{"formula": "dried non-crystalline SiO₂ featuring exposed, strained Si sites and free OH groups at an areal density of 1.4 nm⁻²", "case": "reaction SiCl4 → SiCl3* + Cl*, simulation cell cross-section 1.45 nm²", "xc": "r2SCAN+rVV10", "remark": "one patch of a glass that a learned potential made; the slab has a lower form", "length of the new Cl-Si bond in the product [Å]": 2.03, "length of the new Si-O bond in the product [Å]": 1.60}